DFT results

At the r2SCAN's bands with HSE06's correction to the gap (with spin-orbit coupling) level, BaCdO<sub>2</sub> (space group Pnma, No. 62) (temperature: 300, carriers: electrons, doping: 19) shows a computed band gap in the presence of spin-orbit coupling of 2.28 eV.

According to r2SCAN's bands with HSE06's correction to the gap (with spin-orbit coupling), BaHoAgSe3 (space group Cmcm) (temperature: 300, carriers: holes, doping: 19) (remark: 4f levels left out) has a computed band gap in the presence of spin-orbit coupling of 1.93 eV.